Simulation summary

magnesia, C_O, charge -1, spin 1/2, about D3d symmetry, nucleus: Mg with 5 O at 2.10 to 2.17 Å and 1 C at 2.11 Å, 2.11 Å from the atom with the most spin, mean of 6 alike
functional: HSE06 hybrid DFT
remark: the isotropic part lacks core polarization
principal ²⁵Mg hyperfine value (smallest in size): -6.35 MHz
principal ²⁵Mg hyperfine value (middle in size): -6.43 MHz
principal ²⁵Mg hyperfine value (largest in size): -10.5 MHz